formula, space group, theory, remark, result
MnSO4, Cmcm, r²SCAN+U, -, distance to the next valence band of its spin 0.04 eV
Mg3Au2Ga3, Cmcm, r2SCAN, -, "electrons per atom (filled shells, Au 5d) 9.6; band centre from the Fermi level (filled shells, Au 5d) -5.61 eV; electrons per atom (filled shells, Ga 4s) 1.5; band centre from the Fermi level (filled shells, Ga 4s) -6.56 eV; electrons per atom (filled shells, Ga 4p) 2.9; band centre from the Fermi level (filled shells, Ga 4p) -3.24 eV"
MgAg4Al3, C2/m, r2SCAN, "metallic, and in good metals electrons carry most of the heat", bulk over shear modulus 2.09; longitudinal sound speed 4.67 km/s; transverse sound speed 2.52 km/s; mean sound speed 2.82 km/s; Debye temperature 327 K; minimum lattice thermal conductivity 0.82 W/(m K)
Y3ScP4, Cmmm, r2SCAN, -, field gradient Vzz (Sc) -0.09 ×10²¹ V/m²; field gradient's asymmetry (Sc) 0.08; quadrupole coupling size (Sc) 0.505 MHz; highest NQR line (Sc) 0.108 MHz